First-principles data

Q: What does r²SCAN-L give for Ca4Sb2N in I4/mmm?
A: The density of states within about 0.2 eV of the Fermi energy is 0.487 states/eV per atom.

Q: What does r²SCAN give for a neutral Y vacancy (VY) in tetragonal Pd₆FeY in #123 (32-site supercell, all Δμ = 0 relative to the elemental phases)?
A: The formation energy is 5.03 eV.

Task: estimate the r²SCAN result for monoclinic Y₄CSeS₂ in #10.
Answer: density of states within about 0.4 eV of the Fermi energy 0.275 states/eV per atom

Q: What does r²SCAN give for V5Se3S in Cm?
A: The enthalpy of formation is -0.81 eV atom⁻¹.